First-principles data

Compound	Space group	System	Method	Remark	γ_surf [J m⁻²]
Al2FeZr6(10-10) slab	P-62m, no. 189	spin-restricted	PBEsol	-	1.83
Ag4TeSe2	P1	(1-10) surface	r²SCAN+rVV10	may be polar	0.52
BC3Lu3(2 0 1) slab	Cmcm, no. 63	-	r²SCAN	-	1.60
As2CaP(1 0 0) slab	P-1, no. 2	-	r²SCAN+rVV10	-	0.52